Calculated properties

crystal; case; functional; remark; result
hydroxyl-covered (0001) face of alpha-Al2O3 bearing 15.3 bridged OH groups per square nanometre; Al atom (bonded to C, and to 2 O of the surface) of intact adsorbed AlMe, coverage 0.73 × 10¹⁴ cm⁻²; HSE06 ΔSCF on r2SCAN+rVV10 geometries; "its lab check passed, but had no case like this; at best metastable, as a reacted form is lower; a bond of the surface opens"; core-level Al 2p3/2 binding-energy shift (relative to the substrate's own line) -1.44 eV
bare RuAl(110); "surface Al atom (bonded to 6 Ru and 4 Al, and to Cl and P of the adsorbate; level with the adsorbate-free surface's top heavy atom; one of 2 alike) beside reacted PCl3 (split into P (on Al and Ru) and 3 × Cl (on Al and Ru)), coverage 1.00 per nm²"; r2SCAN ΔSCF on r2SCAN+rVV10 geometries; "its lab check passed, but had no case like this; other products may be lower"; "core-level Al 2p3/2 binding-energy shift (relative to the substrate's own line) 1.12 eV; initial-state part of the Al 2p3/2 shift (relative to the substrate's own line) 1.11 eV; final-state (screening) part of the Al 2p3/2 shift (relative to the substrate's own line) 0.01 eV"
clean NiAl(110); "surface Al atom (bonded to 6 Ni and 3 Al, and to F and C of the adsorbate; 0.1 Å above the adsorbate-free surface's top heavy atom) beside reacted hexafluorobutadiene (split into 2 × F (on Al) and C4F4 (on Al and Ni)), coverage 1.08 × 10¹⁴ cm⁻²"; r2SCAN ΔSCF on r2SCAN+rVV10 geometries; "its lab check passed, but had no case like this; other products may be lower"; "core-level Al 2p3/2 binding-energy shift (relative to the substrate's own line) 0.97 eV; initial-state part of the Al 2p3/2 shift (relative to the substrate's own line) 0.96 eV; final-state (screening) part of the Al 2p3/2 shift (relative to the substrate's own line) 0.01 eV"
bare AlN(10-10); "surface Al atom (bonded to 3 N, and to Cl of the adsorbate; level with the adsorbate-free surface's top heavy atom; Al-N 1.78 to 1.90 Å, Al-adsorbate Cl 2.36 Å; one of 2 alike) beside intact adsorbed HfCl4, coverage 1.08 per nm²"; HSE06 ΔSCF on r2SCAN+rVV10 geometries; its lab check passed, but had no case like this; core-level Al 2p3/2 binding-energy shift (relative to the substrate's own line) 0.59 eV